Computed values

Crystal & Symmetry & Case & Functional & Remark & Calculated band-gap energy [eV] & experiment \\
\hline
ordered Mg$_{0.25}$Cd$_{0.5}$Zn$_{0.25}$Te & Cm, #8 & +1.5% shear strain between [100] and [010] & HSE06@PBE & - & 1.83 & - \\
AlInO$_{3}$ & R3c, #161 & -4.5% uniaxial strain along [11-20] & LDA & - & 2.62 & - \\
SiTa & Cmmm, #65 & - & SCAN & - & 0.00 & - \\
Ag$_{3}$Al$_{4}$Cu$_{3}$La$_{2}$ & Amm2, #38 & +0.8% uniaxial strain along [010] & PBE+D3(BJ) & - & 0.00 & - \\
F$_{4}$Sn & I4/mmm, #139 & at 2 GPa & MS2 & - & 3.86 & - \\
CdCs$_{6}$NiO$_{2}$ & P$\bar{6}$m2, #187 & -1.5% biaxial strain in the (10-10) plane, other dimensions held & PBEsol & - & 0.00 & - \\
Fe$_{3}$Li$_{4}$MoP$_{4}$ & Amm2, #38 & - & r²SCAN & doubtful & 0.00 & - \\
Ta3NbC4 & Pm-3m & +1.6% biaxial strain in the (001) plane & PBE & - & 0.00 & - \\
VMoTe4 & P-6m2 & - & r2SCAN+rVV10 & doubtful: so small a gap may close between the k-points & 0.07 & - \\
cubic O$_{3}$SnSr & Pm$\bar{3}$m, #221 & +2% uniaxial strain along [001], other dimensions held & GW (G₀W₀@PBE) & - & 2.05 & unstrained O3SnSr (orthorhombic, Pnma): optical gap = 3.88 eV (powder, UV-Vis reflectance) \\
rock-salt GeSe & Fm$\bar{3}$m, #225 & at 1 GPa & PBEsol & - & 0.00 & GeSe (orthorhombic, Pnma) at ambient pressure: band gap = 1.16 eV \\
CN$_{2}$Ta$_{3}$ & R32, #155 & - & PBE & - & 0.00 & - \\